hydroxylated monoclinic HfO2(001), with 7.6 bridging OH per nm², C atom (bonded to 3 H and C; 4.4 Å above the adsorbate-free surface's top heavy atom) of intact adsorbed acetylacetone (enol), coverage 0.95 per nm²
functional: PBEsol ΔSCF on r2SCAN+rVV10 geometries
remark: not checked against measurements; at best metastable, as a reacted form is lower
C 1s CLS (zero at C attached to 3 H and C in gas-phase acacH, with a heavy-atom bond length of 1.49 Å): -0.34 eV

α-cristobalite SiO₂(101) surface with 4.9 single silanol groups per nm², C atom (bonded to 3 H and C; one of 6 alike) of intact adsorbed Al(NEt2)3, θ = 0.61 nm⁻²
functional: HSE06 ΔSCF on r2SCAN+rVV10 geometries
remark: not checked against measurements; at best metastable, as a reacted form is lower
core-level C 1s binding-energy shift (relative to C bonded to 3 H and C in gaseous Al(NEt2)3): -0.21 eV